First-principles data

wurtzite GaN (P63mc), Ca on Ga's site next to Mn on Ga's site, in its lowest form at each charge; DFT-r2SCAN (remark: not checked against measurements); charge-state -1 relaxation volume, Fermi level pinned to the valence band edge: 11.9 Å^3; V_rel (q = -1, E_F = CBM): 6.2 Å^3; formation energy shift per percent of tensile biaxial (001) strain, q = -1, at E_F = E_V: -264 meV/%; strain derivative of the defect formation energy for uniaxial stress along [100] (tensile strain positive), charge state -1, E_F at the VBM, minimum over defect orientations: -101 meV/%; max. dE_f/dε over orientations (uniaxial stress ∥ [100], tensile ε > 0, q = -1, E_F = E_VBM): -83 meV/%
diamond-cubic Ge (Fd-3m), In on Ge's site next to Sb on Ge's site, at the measured lattice, charge 0; DFT-r2SCAN; 3-atom average of the Ge net atomic charge (Bader) at 3.2 Å from the defect center: -0.12 e; 3-atom average of the Ge net atomic charge (Bader) at 3.3 Å from the defect center: 0.00 e; 2-atom average of the Ge net atomic charge (Bader) at 4.2 Å from the defect center: 0.00 e; 3-atom average of the Ge net atomic charge (Bader) at 5.0 Å from the defect center: 0.00 e; 3-atom average of the Ge net atomic charge (Bader) at 5.2 Å from the defect center: 0.01 e
non-crystalline In–Ga–Zn oxide with [In]:[Ga]:[Zn] = 1:2:1, O atom (neighbours Zn at 1.91 Å (which has 4 O), Ga at 1.94 Å (4 O), Zn at 2.14 Å (5 O), In at 2.15 Å (6 O); 3.27 Å from the defect) at an O vacancy with two H 2.4 and 2.7 Å away (charge +1; as H2; the missing O was bonded to 1 In, 1 Ga and 1 Zn; the metals nearest to the vacant site are Ga at 2.0 Å, Zn at 2.0 Å, In at 2.9 Å, Ga at 3.1 Å and Ga at 3.2 Å); DFT-r2SCAN (remark: a learned potential made the glass; this form is never the stable one in HSE06); l = 0 component of the spin population in the atom's PAW augmentation sphere: 0.003 electrons; p-orbital spin population in the atom's PAW sphere: 0.039 electrons
uncovered (110) face of tungsten, C atom (bonded to H and 2 C, and to 3 W of the surface) of intact adsorbed tricarbonyl(1,3-cyclohexadiene)ruthenium, coverage 0.88 × 10¹⁴ cm⁻²; r²SCAN ΔSCF on r²SCAN+rVV10 geometries (remark: its lab check passed, but had no case like this; partly dissociated, with a bond stretched by over 18%); C 1s BE (vs. E_F, one-point calibration to experiment): 284.87 eV
a-InZnO (In:Zn = 2:1), In atom (bonded to 5 O; 3.17 Å from the defect) at an O vacancy holding two H (charge 0; as two H on metals; the missing O was bonded to 3 In and 1 Zn; nearest metals In at 2.0 Å, In at 2.1 Å, In at 2.4 Å, Zn at 2.7 Å and In at 3.3 Å); DFT-r2SCAN (remark: such values missed their lab check, which had only other elements; a learned potential made the glass); ¹¹⁵In quadrupolar coupling constant C_Q: 179 MHz; quadrupolar asymmetry parameter η_Q: 0.33
reactant complex of the gas-phase reaction Ru(acac)2(CO) + SiH3NHSiH3 → RuH(N(SiH3)2)(acac)2(CO), singlet; second reactant: a molecular model of an imide bridge; surface modeled: silicon nitride; acac: acetylacetonate; PBE0-D3(BJ)//ωB97X-D3(BJ) (remark: not checked against measurements); enthalpy relative to the separated reactants at 298 K: -91.5 kJ mol⁻¹
the reaction Al(C2H5)(hfac)* → Al(C2H5)* + hfac* on Al/Cu-terminated θ-CuAl2(101), hfac: hexafluoroacetylacetonate; rev-vdW-DF2 (remark: this method missed its lab check; the surface itself rearranges); energy barrier for the surface reaction from the adsorbed initial state: 1.36 eV
monoclinic ZrO2 (P2_1/c), Ru_Zr, charge -1, spin 1/2, about C1 symmetry, nucleus: Zr with 7 O at 2.05 to 2.29 Å, 3.33 Å from the atom with the most spin; PBEsol on HSE06 geometries (remark: hardly checked against measurements for such a metal; the isotropic part lacks core polarization); Zr-91 spin-dipolar hyperfine constant A_dip (A∥ = A_iso + 2A_dip): -0.92 MHz